{"compound": "reaction Ti(N(CH3)2)2Cl2* + SiI3* → Ti(N(CH3)2)2Cl* + SiClI3* on Si-terminated C49-TiSi2(021) (axes a < c < b)", "method": "harmonic transition-state theory on rev-vdW-DF2", "remark": "this method missed its lab check on barriers; the surface itself rearranges; an adsorbate has partly split; further bonds break past the saddle", "log10 of the forward rate constant in s⁻¹ (200 °C, per site at unit coverages)": -0.9, "log10 of the forward rate constant in s⁻¹ (300 °C, per site at unit coverages)": 1.7, "log10 of the forward rate constant in s⁻¹ (400 °C, per site at unit coverages)": 3.5}
{"compound": "GeSe₂ in the amorphous state", "system": "reaction Ge-Se + H2S → Ge-SH + H-Se of one molecule with one Ge-Se bond, in the activated complex for reaction at Ge in 4-fold Se coordination, cleaving a typical 2.39 Å bond to Se that links 2 Ge at an angle of 80°", "method": "r²SCAN+rVV10", "remark": "a learned potential made the glass", "imaginary wavenumber with the rest of the glass held still [cm-1]": 87, "distance from the attacked Ge to the leaving Se [Å]": 2.99, "distance from the attacked Ge to the molecule's S [Å]": 2.40, "distance from the molecule's S to the transferred H [Å]": 1.40, "distance from the leaving Se to the transferred H [Å]": 2.21}